DFT results

Within DFT (PBE), a neutral O vacancy in calcite-type GaBO3 (R-3c) (40-atom cell) is found to have a mean radial displacement of the defect's first coordination shell (positive outward) of -0.091 Å and a maximum atomic displacement in the host lattice of 0.463 Å.
Neutral antisite aluminum on the indium sublattice (Al_{In}) (site 1 of 2) in In₃Al₂GaN₆ (Cm, No. 8) (calculated in a cell of 36 atoms) was studied in DFT (PBEsol), where its mean radial displacement of the defect's first coordination shell (positive outward) equals -0.203 Å and its maximum atomic displacement in the host lattice equals 0.229 Å.
Neutral antisite tin on the germanium sublattice (Sn_{Ge}) (site 2 of 7) in ordered Sn₀.₁₂₅Ge₀.₈₇₅ (P3m1, No. 156) (calculated in a cell of 32 atoms) was studied in DFT (PBEsol), where its mean radial displacement of the defect's first coordination shell (positive outward) equals 0.110 Å and its maximum atomic displacement in the host lattice equals 0.164 Å.
Within DFT (PBE), a neutral vacancy on the aluminum sublattice (V_{Al}) (next to 3 N) in GaAlNP (P3m1, No. 156) (calculated in a cell of 36 atoms) is found to have a mean radial displacement of the defect's first coordination shell (positive outward) of 0.773 Å and a maximum atomic displacement in the host lattice of 0.775 Å.
A neutral Sn-on-Ge antisite (site 3 of 3) in SnGe3S4 (Pm) (32-atom cell) was studied in rev-vdW-DF2, where its mean radial displacement of the defect's first coordination shell (positive outward) equals 0.106 Å and its maximum atomic displacement in the host lattice equals 0.118 Å.
Within DFT (PBE), a neutral vacancy on the nitrogen sublattice (V_{N}) in Ge₃N₄ (I-43d, No. 220) (calculated in a cell of 28 atoms) is found to have a mean radial displacement of the defect's first coordination shell (positive outward) of -0.087 Å and a maximum atomic displacement in the host lattice of 0.119 Å.
Within DFT (PBE), neutral antisite selenium on the magnesium sublattice (Se_{Mg}) in MgZn₂S₂Se (P3m1, No. 156) (+1.5% biaxial strain in the (0001) plane of the ordered structure, 24-atom supercell) is found to have a mean radial displacement of the defect's first coordination shell (positive outward) of 0.128 Å and a maximum atomic displacement in the host lattice of 0.169 Å.
A neutral Cs vacancy in CsK3IBr3 (Pm-3m) (32-atom cell) was studied in r2SCAN meta-GGA, where its mean radial displacement of the defect's first coordination shell (positive outward) equals -0.029 Å and its maximum atomic displacement in the host lattice equals 0.066 Å.
Within r2SCAN meta-GGA, a neutral Sb-on-In antisite (site 6 of 6) in In6AsSb5 (P3m1) (36-atom cell) is found to have a mean radial displacement of the defect's first coordination shell (positive outward) of 0.129 Å and a maximum atomic displacement in the host lattice of 0.180 Å.
Within r2SCAN meta-GGA, a neutral vacancy on the platinum sublattice (V_{Pt}) in YPtBi (F-43m, No. 216) (calculated in a cell of 24 atoms) is found to have a mean radial displacement of the defect's first coordination shell (positive outward) of -0.054 Å and a maximum atomic displacement in the host lattice of 0.083 Å.
Within PBE+D3(BJ), a neutral vacancy on the platinum sublattice (V_{Pt}) (site 3 of 4) in PtSSe (P3m1, No. 156) (calculated in a cell of 36 atoms) is found to have a mean radial displacement of the defect's first coordination shell (positive outward) of 0.074 Å and a maximum atomic displacement in the host lattice of 0.179 Å.
Neutral antisite germanium on the tellurium sublattice (Ge_{Te}) (site 1 of 4) in ordered Sn₀.₂Ge₀.₈S₀.₂Te₀.₈ (Cm, No. 8) (calculated in a cell of 30 atoms) was studied in DFT (PBE), where its mean radial displacement of the defect's first coordination shell (positive outward) equals -0.281 Å and its maximum atomic displacement in the host lattice equals 0.310 Å.